First-principles data

We ran PET-OMat-S (machine-learned potential) on AgMgCa$_2$Sr$_2$ [P$\bar{1}$] (remark: doubtful: the cell and its end members may not have kept one structure) and found that its mixing energy relative to SrCaAg and SrCaMg in the C2/m structure is 3.286 meV/atom.